When Si<sub>5</sub>C<sub>3</sub> (P-4m2, no. 115) is calculated with GFN1-xTB (tight binding), the density of electronic states g(E) within roughly 0.2 eV on either side of the Fermi level is 0.405 states/eV per atom.

We ran DFT (LDA) on B2 YbIn and found that its density of electronic states g(E) within roughly 0.2 eV on either side of the Fermi level is 1.419 states/eV per atom and its avg. Fermi velocity v<sub>F</sub> is 2.825 10⁵ m/s.

We ran WC on GeTa<sub>4</sub>C<sub>4</sub>Sn (I-4, no. 82) and found that its density of electronic states g(E) within roughly 0.2 eV on either side of the Fermi level is 0.569 states/eV per atom.

When Ti<sub>2</sub>C (P-3m1, no. 164) is calculated with r2SCAN+D3(BJ)-ATM, the density of electronic states g(E) within roughly 0.2 eV on either side of the Fermi level is 0.693 states/eV per atom and the avg. Fermi velocity v<sub>F</sub> is 2.746 10⁵ m/s.